[LAK on r2SCAN geometries] amorphous InGaZnO4 cooled from the melt at 270 K/ps, In atom (bonded to 6 O; 3.49 Å from the defect) at an O vacancy holding two H (charge +2; as one H on metal and a hydroxyl; the missing O was bonded to 3 Zn; nearest metals Zn at 1.8 Å, Zn at 2.2 Å, Zn at 2.5 Å, Zn at 3.2 Å and In at 3.7 Å) (remark: such values missed their lab check, which had only other elements; a learned potential made the glass): C_Q(¹¹⁵In) = 154 MHz